Task: estimate the r2SCAN result for Pd0.4Cu0.2Ni0.2P0.2 glass (remark: a learned potential made the glass; this method failed its lab check).
Answer: κ_total(100 K) 2.12 W m-1 K-1, κ_total(150 K) 3.01 W m-1 K-1, κ_total(200 K) 3.88 W m-1 K-1, κ_total(250 K) 4.74 W m-1 K-1, κ_total(400 K) 7.27 W m-1 K-1 and κ_total(500 K) 8.95 W m-1 K-1

Q: What does r2SCAN give for B17Ta49Ti34 glass (remark: a learned potential made the glass; this method failed its lab check)?
A: The κ_total(600 K) is 9.32 W m-1 K-1.

Task: estimate the r2SCAN result for Nb32Ni18W50 glass (remark: a learned potential made the glass; some cells are partly ordered; this method failed its lab check).
Answer: κ_total(100 K) 2.34 W m-1 K-1, κ_total(150 K) 3.35 W m-1 K-1, κ_total(200 K) 4.33 W m-1 K-1, κ_total(250 K) 5.29 W m-1 K-1, κ_total(400 K) 8.18 W m-1 K-1 and κ_total(500 K) 10.1 W m-1 K-1

Q: What does r2SCAN give for B23Mo21Ni56 glass (remark: a learned potential made the glass; this method failed its lab check)?
A: The κ_total(100 K) is 2.28 W m-1 K-1, the κ_total(150 K) is 3.28 W m-1 K-1, the κ_total(200 K) is 4.20 W m-1 K-1, the κ_total(250 K) is 5.10 W m-1 K-1, the κ_total(400 K) is 7.76 W m-1 K-1 and the κ_total(500 K) is 9.53 W m-1 K-1.

Q: What does r2SCAN give for Al29W71 glass (remark: a learned potential made the glass; some cells are partly ordered; this method failed its lab check)?
A: The κ_total(600 K) is 9.03 W m-1 K-1.

Q: What does r2SCAN give for Ge22Nb78 glass (remark: a learned potential made the glass; this method failed its lab check)?
A: The κ_total(100 K) is 2.10 W m-1 K-1, the κ_total(150 K) is 2.97 W m-1 K-1, the κ_total(200 K) is 3.80 W m-1 K-1, the κ_total(250 K) is 4.62 W m-1 K-1, the κ_total(400 K) is 7.10 W m-1 K-1 and the κ_total(500 K) is 8.78 W m-1 K-1.

Q: What does r2SCAN give for amorphous Ni0.5B0.4Ta0.1 (remark: a learned potential made the glass; this method failed its lab check)?
A: The κ_total(100 K) is 1.82 W m-1 K-1, the κ_total(150 K) is 2.61 W m-1 K-1, the κ_total(200 K) is 3.35 W m-1 K-1, the κ_total(250 K) is 4.06 W m-1 K-1, the κ_total(400 K) is 6.10 W m-1 K-1 and the κ_total(500 K) is 7.44 W m-1 K-1.

Q: What does r2SCAN give for amorphous Ni61Si33Ta6 (remark: a learned potential made the glass; some cells are partly ordered; this method failed its lab check)?
A: The κ_total(600 K) is 8.68 W m-1 K-1.

Task: estimate the r2SCAN result for amorphous P24Si21W55 (remark: a learned potential made the glass; this method failed its lab check).
Answer: κ_total(100 K) 1.44 W m-1 K-1, κ_total(150 K) 2.03 W m-1 K-1, κ_total(200 K) 2.60 W m-1 K-1, κ_total(250 K) 3.17 W m-1 K-1, κ_total(400 K) 4.93 W m-1 K-1 and κ_total(500 K) 6.14 W m-1 K-1

Task: estimate the r2SCAN result for amorphous Ni69La25P6 (remark: a learned potential made the glass; this method failed its lab check).
Answer: κ_total(600 K) 7.04 W m-1 K-1

Q: What does r2SCAN give for amorphous W59Cu29Al12 (remark: a learned potential made the glass; some cells are partly ordered; this method failed its lab check)?
A: The κ_total(600 K) is 9.30 W m-1 K-1.

Q: What does r2SCAN give for B38Ni50Ta12 glass (remark: a learned potential made the glass; this method failed its lab check)?
A: The κ_total(100 K) is 1.78 W m-1 K-1, the κ_total(150 K) is 2.55 W m-1 K-1, the κ_total(200 K) is 3.28 W m-1 K-1, the κ_total(250 K) is 4.00 W m-1 K-1, the κ_total(400 K) is 6.07 W m-1 K-1 and the κ_total(500 K) is 7.42 W m-1 K-1.

Q: What does r2SCAN give for Mg0.7Zn0.3 glass (remark: a learned potential made the glass; some cells are partly ordered; this method failed its lab check)?
A: The κ_total(600 K) is 32.6 W m-1 K-1.

Q: What does r2SCAN give for Ca70Mg5P5Zr20 glass (remark: a learned potential made the glass; the alloy has partly unmixed; this method failed its lab check)?
A: The κ_total(600 K) is 11.9 W m-1 K-1.

Task: estimate the r2SCAN result for Ta0.5Al0.5 glass (remark: a learned potential made the glass; some cells are partly ordered; this method failed its lab check).
Answer: κ_total(100 K) 1.50 W m-1 K-1, κ_total(150 K) 2.11 W m-1 K-1, κ_total(200 K) 2.70 W m-1 K-1, κ_total(250 K) 3.29 W m-1 K-1, κ_total(400 K) 5.11 W m-1 K-1 and κ_total(500 K) 6.38 W m-1 K-1

Q: What does r2SCAN give for amorphous Mo77Si23 (remark: a learned potential made the glass; this method failed its lab check)?
A: The κ_total(100 K) is 2.26 W m-1 K-1, the κ_total(150 K) is 3.24 W m-1 K-1, the κ_total(200 K) is 4.18 W m-1 K-1, the κ_total(250 K) is 5.11 W m-1 K-1, the κ_total(400 K) is 7.90 W m-1 K-1 and the κ_total(500 K) is 9.78 W m-1 K-1.